r2SCAN gives MgSi [Cmcm] an imaginary part of the dielectric constant due to interband transitions at 3 eV of 26 and an imaginary part of the dielectric constant due to interband transitions at 5 eV of 7.1. r2SCAN gives MgS8Sc3Y3 [R-3m] a reflectance at a wavelength of 450 nm of 8 %, a reflectance at a wavelength of 550 nm of 9 %, a reflectance at a wavelength of 633 nm of 34 % and a reflectance at a wavelength of 650 nm of 39 %.